Calculated properties

- C substituting for Si at the coincidence interface of Si-terminated NiSi2(111) with Ti-terminated TiN(111), area per solute 0.88 nm², supercell with 7:12 surface cells, rotation angle 10.9°, in-plane strains in TiN of -2.8% and -2.8%: r2SCAN meta-GGA (remark: not checked against measurements; an idealized interface, with no sites tried inside the TiN; the conductor would break within itself first) E_seg^FS, substitutional solute from bulk NiSi₂ to the NiSi₂ fracture surface (negative = bound) -0.24 eV
- Ni_Si substitutional defect at the coincidence interface formed by the Si-terminated (111) surfaces of NiSi₂ and zinc-blende SiC, antisite areal density 1/1.13 nm⁻², 9:13 coincidence-site supercell, twisted by 13.9°, with 2.9% and 2.9% strain on SiC: r2SCAN meta-GGA (remark: not checked against measurements; an idealized interface, with no sites tried inside the SiC; the conductor would break within itself first) free-surface segregation energy in NiSi₂, antisite on the NiSi₂ fracture surface, referenced to a bulk substitutional site (negative if bound) 0.28 eV
- S substituting for Si at the metastable form of the coincidence interface of Si-terminated NiSi2(111) with O-terminated α-quartz SiO2(0001), area per solute 0.88 nm², supercell with 7:4 surface cells, rotation angle 19.1°, in-plane strains in SiO₂ of 2.4% and 2.4%: r2SCAN meta-GGA (remark: not checked against measurements; an idealized interface, with no sites tried inside the SiO2; the partner has distorted; the clean interface may be only metastable; the two sides sheared, so it depends on the coverage; the fracture surfaces are metastable; the conductor would break within itself first; the bare oxygen-rich face may have a lower form) E_seg^FS, substitutional solute from bulk NiSi₂ to the NiSi₂ fracture surface (negative = bound) -3.67 eV